Calculated properties

r²SCAN run on Hf2Zr3Sb3Se (P63/mcm) finished: calculated electronic band gap = 0.00 eV
r2SCAN, of the electrons alone, at long wavelengths run on rock-salt NaCl (Fm-3m) finished: n = 1.552, birefringence = 0.000 [measured: refractive index 1.54 (rock salt, at 2000 nm)]